First-principles data

[TPSS] Ba2TiPbO6 (Amm2), under biaxial strain of -1.5% in the (001) plane (remark: doubtful): hole mass (harmonic mean over directions) = 0.956 m_e
[PBE+D3(BJ)] CdSn2ZnO4 (I4mm), on the lattice of MgSn2ZnO4 (remark: doubtful): hole mass (harmonic mean over directions) = 2.013 m_e